Computed values

Task: estimate the AM05 result for PdAu (Cm, #8).
Answer: electronic DOS in a window of about ±0.4 eV centered on the Fermi energy 0.970 states/eV per atom

Q: What does MN15-L give for La4PSbBi2 (P2/m)?
A: The electronic DOS in a window of about ±0.4 eV centered on the Fermi energy is 0.226 states/eV per atom.

Q: What does LAK give for tetragonal FeSi2?
A: The electronic DOS in a window of about ±0.4 eV centered on the Fermi energy is 0.367 states/eV per atom.

Q: What does MS-PBEl give for ZrAuGaSn (P-1, #2)?
A: The electronic DOS in a window of about ±0.4 eV centered on the Fermi energy is 0.426 states/eV per atom.